Simulation summary

Ir2Rh(10-10) (space group P-3m1) (film 9.3 angstroms in thickness) was studied in DFT-PBEsol, where its N(E) within ~0.2 eV of E_F equals 1.254 states/eV per atom.